DFT results

- In₅GaP₄Sb₂ (space group P3m1, #156), neutral In vacancy (site 3 of 5), 36-atom simulation cell: mBEEF (remark: doubtful) M_tot per cell 0.333 μ_B, maximum site-projected spin moment 0.030 μ_B
- In₃GaAl₄As₈ (space group Cm, #8), Si incorporated on the In sublattice (site 3 of 3), substitution level 1/6: LDA (remark: doubtful) M_tot per cell 0.000 μ_B, maximum site-projected spin moment 0.000 μ_B
- MgZnGa₄O₈ (space group R3m, #160), neutral Ga vacancy (6-fold site), 56-atom simulation cell: r²SCAN M_tot per cell 3 μ_B, maximum site-projected spin moment 0.655 μ_B
- FeSeS (space group P2₁/c, #14), P incorporated on the S sublattice, substitution level 1/8: r²SCAN M_tot per cell 1 μ_B, maximum site-projected spin moment 0.599 μ_B
- PbAl₂ZrO₆ (space group R3, #146), neutral Zr-on-Pb antisite defect, 70-atom simulation cell: TASK M_tot per cell 1.991 μ_B, maximum site-projected spin moment 0.815 μ_B
- Zn₂InAl₃O₈ (space group R-3m, #166), neutral Zn-on-Al antisite defect, 28-atom simulation cell: MS-B86bl M_tot per cell 0.999 μ_B, maximum site-projected spin moment 0.137 μ_B
- CaSb2F12, neutral F vacancy (site 5 of 6) in a sheet, 30-atom cell: r²SCAN M_tot per cell 1 μ_B, maximum site-projected spin moment 0.306 μ_B
- H₂CuSeO₅ (space group P-1, #2), neutral F interstitial, 36-atom simulation cell: PBEsol+D3(BJ) (remark: doubtful) M_tot per cell 0.999 μ_B, maximum site-projected spin moment 0.612 μ_B
- r-BN, O incorporated on the N sublattice, substitution level 1/32: optB88-vdW (remark: doubtful: the moment doesn't fit the electron count, so bands are partly filled on this k-mesh) M_tot per cell 0.667 μ_B, maximum site-projected spin moment 0.039 μ_B
- Cd₂HgZn₃Se₆ (space group P3m1, #156), neutral H interstitial, 36-atom simulation cell: r2SCAN+rVV10 (remark: doubtful: the moment doesn't fit the electron count, so bands are partly filled on this k-mesh) M_tot per cell 0.778 μ_B, maximum site-projected spin moment 0.124 μ_B
- WMoSe₃Te (space group P-6m2, #187), neutral Te-on-W antisite defect, 48-atom simulation cell: rVV10 (remark: doubtful: the moment doesn't fit the electron count, so bands are partly filled on this k-mesh) M_tot per cell 0.545 μ_B, maximum site-projected spin moment 0.214 μ_B
- Sr₃BeN₂O (space group P4/mmm, #123), Ga incorporated on the Be sublattice, substitution level 1/4: MS1 M_tot per cell 0.926 μ_B, maximum site-projected spin moment 0.103 μ_B
- MgCd₃S₃Te (space group Cm, #8), Bi incorporated on the Te sublattice (next to 3 Cd and 1 Mg), substitution level 1/4: WC (remark: doubtful) M_tot per cell 0.332 μ_B, maximum site-projected spin moment 0.067 μ_B
- X1-La₂SiO₅, Bi incorporated on the Si sublattice, substitution level 1/4: r²SCAN M_tot per cell 1 μ_B, maximum site-projected spin moment 0.402 μ_B
- ZrV₂Te₆, Bi incorporated on the Te sublattice (next to 2 V and 1 Zr) in a sheet, substitution level 1/18: r²SCAN (remark: doubtful) M_tot per cell 10.2 μ_B
- Fr₂LaAgBr₆ (space group Fm-3m, #225), Se incorporated on the Br sublattice, substitution level 1/18: optB86b-vdW M_tot per cell 1.001 μ_B, maximum site-projected spin moment 0.306 μ_B